Crystal  System  Theory  Remark  Result
gas-phase reaction between IrCl3 and SiH3 yielding IrCl2 and SiH3Cl by abstraction  -  PBE0-D3(BJ)//ωB97X-D3(BJ)  the same calculation in ωB97M-V missed its lab check on activation energies; strong spin-orbit coupling is left out  transition-state enthalpy relative to the free reactants at 298 K for the quartet pathway -188.4 kJ mol⁻¹
abstraction reaction MoO$_2$Br$_2$ + CH$_3$ → MoO$_2$Br + CH$_3$Br in the gas phase  -  PBE0-D3(BJ)//ωB97X-D3(BJ)  the same calculation in ωB97M-V missed its lab check on activation energies; the saddle lies below the separated products  doublet TS enthalpy relative to isolated reactants (T = 298 K) 27.7 kJ mol⁻¹
the gas-phase reaction Ti(CH3)2Cp2 → TiCp2 + C2H6  -  optB88-vdW//PBE0-D3(BJ)  the same calculation in ωB97M-V missed its lab check on main-group barriers; the products need a change of spin  single-step activation enthalpy at 298 K 151.0 kJ mol⁻¹
gas-phase reaction Al(CH3CH(CH3)O)(CH3)2 + Si(NH2)4 → Al(CH3CH(CH3)O)(CH3)(NH2) + Si(CH3)(NH2)3  second reactant: a molecular model of an amino group; surface modeled: silicon nitride  ωB97M-V//ωB97X-D3(BJ)  not checked against measurements; another of the model's groups binds in the highest saddle, which may lie too low  ΔH‡ (298 K, singlet path, vs. separated reactants) 27.3 kJ mol⁻¹
the gas-phase reaction SiCl3(OiPr) → SiCl3(OH) + propene  -  r²SCAN-D4//PBE0-D3(BJ)  not checked against measurements  single-step enthalpy barrier at 298 K 201.2 kJ mol⁻¹
the gas-phase silylation Ga(CH3)3 + SiH4 → Ga(SiH3)(CH3)2 + CH4  -  ωB97M-V//ωB97X-D3(BJ)  not checked against measurements  ΔH‡ (298 K, singlet path, vs. separated reactants) 149.9 kJ mol⁻¹
gas-phase reaction HfCpCl3 + cyclo[OSiH2OSiH2OSiH2OSiH2] → Hf(OSiH2OSiH2OSiH2OSiH2(cyclo[CHCHCHCHCH]))Cl3  second reactant: a molecular model of a siloxane ring of four Si; surface modeled: silica  ωB97M-V//ωB97X-D3(BJ)  not checked against measurements; another of the model's groups binds in the highest saddle, which may lie too low  ΔH‡ (298 K, singlet path, vs. separated reactants) 156.1 kJ mol⁻¹
gas-phase reaction SiH3OCH(CH2N(CH3)2)(CH3) → SiHOCH(CH2N(CH3)2)(CH3) + H2  -  CCSD(T)//PBE0-D3(BJ)  the same calculation in ωB97M-V missed its lab check on main-group barriers  single-step activation enthalpy at 298 K 258.3 kJ mol⁻¹